At the r2SCAN level, intermetallic La5AuGa4 (space group #123) shows an electrons per atom (filled shells, Ga 4s) of 1.2, a band centre from the Fermi level (filled shells, Ga 4s) of -5.92 eV, an electrons per atom (filled shells, Ga 4p) of 1.9 and a band centre from the Fermi level (filled shells, Ga 4p) of -1.45 eV.
At the r2SCAN+rVV10 level, K4AgBr6 (space group P4/mnc) shows an electrons per atom (filled shells, K 3p) of 6.0, a band centre from the valence band top (filled shells, K 3p) of -12.43 eV, an electrons per atom (filled shells, Ag 4d) of 9.7, a band centre from the valence band top (filled shells, Ag 4d) of -3.18 eV, an electrons per atom (filled shells, Br 4p) of 5.6 and a band centre from the valence band top (filled shells, Br 4p) of -1.63 eV.
According to r2SCAN+rVV10, Y3CTe2 (space group Immm) has an electrons per atom (filled shells, Y 4d) of 2.0, an electrons per atom (filled shells, C 2p) of 3.4, a band centre from the Fermi level (filled shells, C 2p) of -2.07 eV, an electrons per atom (filled shells, Te 5s) of 1.6, a band centre from the Fermi level (filled shells, Te 5s) of -12.33 eV and an electrons per atom (filled shells, Te 5p) of 4.5.
At the r2SCAN level, the cesium copper chromium sulfide Cs2Cu2CrS4 (space group #132) shows an electrons per atom (filled shells, Cs 5p) of 6.0, a band centre from the valence band top (filled shells, Cs 5p) of -9.28 eV, an electrons per atom (filled shells, Cu 3d) of 9.7, a band centre from the valence band top (filled shells, Cu 3d) of -2.33 eV, an electrons per atom (filled shells, Cr 3d) of 4.9 and a band centre from the valence band top (filled shells, Cr 3d) of -2.95 eV.
According to r2SCAN, the lanthanum niobium oxide LaNb7O19 (space group #150) has an electrons per atom (filled shells, O 2p) of 4.8 and a band centre from the valence band top (filled shells, O 2p) of -2.54 eV.
According to r2SCAN, YMg3Pt12 (space group P4/mmm) has an electrons per atom (filled shells, Y 4d) of 2.3, a band centre from the Fermi level (filled shells, Y 4d) of -3.43 eV, an electrons per atom (filled shells, Pt 5d) of 9.0 and a band centre from the Fermi level (filled shells, Pt 5d) of -3.24 eV.
At the r2SCAN level, rubidium hexafluorozirconate (space group #63) shows an electrons per atom (filled shells, Rb 4p) of 6.0, a band centre from the valence band top (filled shells, Rb 4p) of -6.91 eV, an electrons per atom (filled shells, Zr 4d) of 1.5, a band centre from the valence band top (filled shells, Zr 4d) of -2.88 eV, an electrons per atom (filled shells, F 2p) of 5.6 and a band centre from the valence band top (filled shells, F 2p) of -1.57 eV.
According to r2SCAN, the cerium bismuth neptunium nitride CeBiNpN2 (space group #107) has an electrons per atom (filled shells, Bi 6p) of 3.5, a band centre from the Fermi level (filled shells, Bi 6p) of -1.71 eV, an electrons per atom (filled shells, Np 6d) of 1.9, a band centre from the Fermi level (filled shells, Np 6d) of -3.45 eV, an electrons per atom (filled shells, Np 5f) of 3.8 and a band centre from the Fermi level (filled shells, Np 5f) of -1.39 eV.
At the r2SCAN level, CaGeO12S3 (space group #161) shows an electrons per atom (filled shells, Ge 4s) of 0.6, a band centre from the valence band top (filled shells, Ge 4s) of -10.24 eV, an electrons per atom (filled shells, Ge 4p) of 1.1, a band centre from the valence band top (filled shells, Ge 4p) of -7.43 eV, an electrons per atom (filled shells, S 3p) of 1.2 and a band centre from the valence band top (filled shells, S 3p) of -6.17 eV.
According to r2SCAN, intermetallic BaPd3Ga2 (space group #191) has an electrons per atom (filled shells, Ba 5p) of 5.9, a band centre from the Fermi level (filled shells, Ba 5p) of -13.87 eV, an electrons per atom (filled shells, Pd 4d) of 9.4, a band centre from the Fermi level (filled shells, Pd 4d) of -3.42 eV, an electrons per atom (filled shells, Ga 4s) of 1.3 and a band centre from the Fermi level (filled shells, Ga 4s) of -6.85 eV.
According to r2SCAN, Sc3Ag2Ga (space group P4/mmm) has an electrons per atom (filled shells, Ga 4p) of 2.6 and a band centre from the Fermi level (filled shells, Ga 4p) of -2.42 eV.
According to r2SCAN, NbPdB (space group Cmcm) has an electrons per atom (filled shells, Nb 4d) of 4.0, a band centre from the Fermi level (filled shells, Nb 4d) of -3.26 eV, an electrons per atom (filled shells, Pd 4d) of 9.2, a band centre from the Fermi level (filled shells, Pd 4d) of -3.40 eV, an electrons per atom (filled shells, B 2p) of 2.5 and a band centre from the Fermi level (filled shells, B 2p) of -4.75 eV.